First-principles data

Calculations on Sr4PdPt3As4 (space group C2, No. 5) with rSCAN (remark: doubtful: it includes the strain energy of another functional's geometry) yield an energy of mixing ΔE_mix (reference states: SrPtAs and SrPdAs, both in space group I41md) of -1.650 meV atom⁻¹.
With WC, we obtain for Sr2PdPtAs2 (space group Pc, No. 7) (remark: doubtful: it includes the strain energy of another functional's geometry) an energy of mixing ΔE_mix (reference states: SrPtAs and SrPdAs, both in space group I41md) of -1.720 meV atom⁻¹.